First-principles data

WNb5 in Cmmm / HSE06 / min. optical phonon freq. at Γ (imag. as negative): 144.3 cm^-1